DFT results

Task: estimate the DD-RSH-CAM result for interstitial Cr in α-Al2O3 [R-3c] (remark: a lower state may be missing; the guest may have taken a host atom's site; less sure for a partly filled d or f shell; the host's gap may be too wide; this method missed its lab check).
Answer: ε(2+/3+) − E_v 5.54 eV and E_c − ε(2+/3+) 4.44 eV

Q: What does ωB97M-V/SMD//B3LYP-D4 give for the first transition state in the aqueous cleavage of the Zn-O bond of Zn(OH)(H2O)2-OGa(OH)2(H2O) (a cluster model of an oxide of In, Ga, Zn or Sn, such as IGZO or ITO) by F⁻ (3 further explicit waters, etchant at 1 mol/L, a path on which the metal first binds the new group; at this point: Zn-F forms)?
A: The Zn-O Wiberg bond order (bond to the leaving group) is 0.16, the IAO charge on the central Zn atom is 1.55 e, the IAO partial charge of the leaving oxygen atom is -0.97 e and the Wiberg bond index of the forming Zn–F bond is 0.04.

Q: What does r²SCAN+rVV10 give for the RuAl(110) surface carrying 12.0 adsorbed iodine atoms per nm², with no adsorbates beforehand (in-plane supercell area: 1.00 nm2) (remark: a rebuilt layer, which a real surface needn't reach; r2SCAN+rVV10's magnetism here may be an artefact; this method missed its lab check on level shifts)?
A: The Φ is 5.61 eV and the ΔΦ relative to the unmodified surface is 0.78 eV.

Task: estimate the transition-state theory on HSE06-D3(BJ)//r²SCAN+rVV10 result for the etch step (*O)3SiF + H(g) → (*O)2SiHF + *O• (H• breaking the Si-O back bond, from the Si side) on F-terminated α-cristobalite SiO2(101) (4.9 F nm⁻²) (lateral cell size: 1.63 nm²) (remark: this method missed its lab check on barriers; a lower path may exist; semilocal DFT tends to lower or remove radicals' barriers; the saddle may be that of another motion).
Answer: log10 of the forward rate per vacant site (s⁻¹) from the gas at a reactant partial pressure of 1 Torr and 25 °C -29.2, log10 of the forward rate per vacant site (s⁻¹) from the gas at a reactant partial pressure of 1 Torr and 250 °C -14.5 and log10 of the forward rate per vacant site (s⁻¹) from the gas at a reactant partial pressure of 1 Torr and 600 °C -6.8

Task: estimate the r²SCAN-D4//ωB97X-D3(BJ) result for gaseous MoCl5(SMe2) (name: pentachloro(dimethyl sulfide)molybdenum) (remark: not checked against measurements; a ground state's spin is unsure).
Answer: adiabatic ionization energy 8.20 eV

Task: estimate the DD-PBE0 result for the F dopant at the O site of amorphous In-Ga-O with cation ratio In:Ga = 1:1 (at the oxygen site bound to gallium at 1.98 and 2.04 Å and to indium at 2.16 and 2.54 Å prior to defect formation) (remark: a learned potential made the glass; not checked against measurements; one site in one model).
Answer: E_c − ε(−/+) -0.43 eV

Task: estimate the PBEsol on HSE06 geometries result for a C atom occupying an O lattice site next to an O vacancy defect in bixbyite indium sesquioxide (charge +1, spin 1/2, about C1 symmetry, nucleus: In with 5 O at 2.12 to 2.23 Å and 1 C at 2.45 Å, 2.45 Å from the atom with the most spin) (remark: this charge is never the stable one; the isotropic part lacks core polarization).
Answer: isotropic part of the ¹¹⁵In hyperfine interaction 364 MHz and axial hyperfine parameter b for indium-115 (with A∥ = a + 2b) 31.0 MHz

Q: What does r²SCAN+rVV10 give for the reaction Hf(NMe2)4 → HfC8H24N4(H)* (in which the surface's O-H bond parts, with what it took from the surface in brackets; Hf(NMe2)4 = tetrakis(dimethylamido)hafnium) at a full inhibitor layer of trichloro(propyl)silane (bound by Si(nPr)Cl3 + H* → SiC3H7Cl2* + HCl; 2.5 per nm²), less one molecule per cell, on amorphous HfO2 with 6.7 OH/nm² (1.19 nm² periodic slab model) (remark: one patch of a glass that a learned potential made)?
A: The q_Bader of the reacting O atom at the transition state is -1.32 e, the q_Bader of the reacting H atom at the transition state is 0.57 e and the q_Bader of the reacting N atom at the transition state is -1.22 e.

Q: What does ωB97M-V//ωB97X-D3(BJ) give for cleavage of free Rh(PF3)3⁺ into Rh(PF3)2 and PF3 with the charge remaining on Rh(PF3)2 (remark: not checked against measurements)?
A: The dissociation energy D_0 is 1.46 eV.

Q: What does r2SCAN meta-GGA give for an O atom (bonded to 2 In, 1 Ga and 1 Zn; 3.78 Å from the defect) at interstitial H (charge +1; as a hydroxyl; nearest metals Zn at 2.2 Å, Ga at 2.4 Å, In at 2.7 Å, Ga at 2.8 Å and In at 2.9 Å) in amorphous-phase InGaZnO4 (remark: such values missed their lab check; a learned potential made the glass)?
A: The C_Q(¹⁷O) is -3.12 MHz and the η (EFG) is 0.39.

Q: What does transition-state theory on r²SCAN-D4//PBE0-D3(BJ) give for the gas-phase reaction Ti(OiPr)4 + H2S → Ti(OiPr)3(SH) + iPrOH (remark: not checked against measurements; the saddle lies below the separated products; the barrier from the reactants' complex may be much higher)?
A: The log10 of the pseudo-first-order rate constant in s⁻¹ at 100 Pa of co-reactant and 200 °C is -0.4, the log10 of the pseudo-first-order rate constant in s⁻¹ at 100 Pa of co-reactant and 300 °C is 0.0 and the log10 of the pseudo-first-order rate constant in s⁻¹ at 100 Pa of co-reactant and 400 °C is 0.3.

Task: estimate the r²SCAN on r²SCAN+rVV10 geometries result for a surface Si atom (bonded to O and 2 Si, and to C of the adsorbate; 1.4 Å below the adsorbate-free surface's top heavy atom) beside reacted 3-hexyne (inserted into a surface Si-Si bond) on Si(100)-(2×1) with one OH and one H coadsorbed on each dimer in a non-alternating arrangement along the row (coverage 0.85 × 10¹⁴ cm⁻²) (remark: other products may be lower).
Answer: initial-state Bader charge of Si (no core hole) 1.51 e and Bader charge on Si in the core-hole state, including the charge of the hole 0.44 e